chalcopyrite magnesium germanium arsenide(1 0 2) surface; r²SCAN; surface formation energy 0.7 J m-2
La3Ni3Sb4(2 1 1) surface (space group I-43d), without spin polarization; r²SCAN; surface formation energy 0.9 J m-2
CsNaS3 (space group Cmc21); HSE; calculated bandgap energy 2.5 eV
AgSi15B8P8 (space group C2); r²SCAN; D_calc 2.91 g/cm^3; energy above the convex hull of competing phases 127 meV atom⁻¹; energy of cohesion 4.78 eV atom⁻¹; DOS at E_F 0.09 per eV per atom